First-principles data

Calculations on self-trapped holes (a peroxide at charge +2) in amorphous InGaZnO4 (cooled at 3 K/ps) (mean over sites at the top of the valence band) with HSE06 (remark: a learned potential made the glass; not checked against measurements, and a related check on crystals missed) yield a (2+/0) charge transition level below the CBM of 1.64 eV and a (2+/0) charge transition level above the VBM of 0.96 eV.